PbSnSeTe (Pmm2) | PBEsol+SOC (remark: doubtful: it includes the strain energy of another functional's geometry) | formation energy -0.4 eV/atom
CuAuIn4 intermetallic (P4/mmm, #123) | optB88-vdW | formation energy -0.1 eV/atom
lanthanum copper nickel antimonide (La2CuNiSb2) (P-6m2, #187) | hybrid DFT (HSE06) (remark: doubtful: it includes the strain energy of another functional's geometry) | formation energy -1.0 eV/atom
TaNiRhZn intermetallic (I-4m2, #119) | SevenNet-l3i5 (machine-learned potential) (remark: doubtful: it relaxed to a cell whose proportions differ from the given one's by over 8%) | formation energy -0.4 eV/atom
potassium lithium mercury sulfide (KLiHgS2) (I-4m2, #119) | DFT (LDA) | formation energy -1.1 eV/atom
CsCdP (P63/mmc) | vdW-DF3-opt1 | formation energy -0.4 eV/atom
RhPt (R-3m) | optB86b-vdW (remark: doubtful: it includes the strain energy of another functional's geometry) | formation energy 0.0 eV/atom
lanthanum palladium silicide (LaPd3Si) (P4mm, #99) | revTPSS (remark: doubtful: it includes the strain energy of another functional's geometry) | formation energy -0.8 eV/atom
HfZrGe2O8 (Cmmm, #65) | DFT (LDA) (remark: doubtful: it includes the strain energy of another functional's geometry) | formation energy -2.9 eV/atom
Ag2InGaSSe3 (P1, #1) | DFT (r2SCAN) | formation energy -0.6 eV/atom
Mg7S2Se3Te2 (R3m) | AM05 (remark: doubtful: it includes the strain energy of another functional's geometry) | formation energy -1.1 eV/atom
gallium indium aluminum nitride (GaIn2AlN4) (I-4, #82) | DFT (LDA) | formation energy -0.7 eV/atom
ScZr4NbSi4 (P4/m) | MS1 | formation energy -0.8 eV/atom
NaO (disodium peroxide) (P63/mmc, #194) | DFT (PBEsol) | formation energy -1.1 eV/atom [measured: Na2O2 (P-62m): formation enthalpy -510.9 kJ/mol, or -1.324 eV/atom (298 K)]
HfVAl (P4/nmm) | hybrid DFT (HSE06) (remark: doubtful: it includes the strain energy of another functional's geometry) | formation energy -0.2 eV/atom
iridium cobalt nickel germanide (Ir2Co5NiGe4) (Fmm2, #42) | SevenNet-0 (machine-learned potential) | formation energy -0.2 eV/atom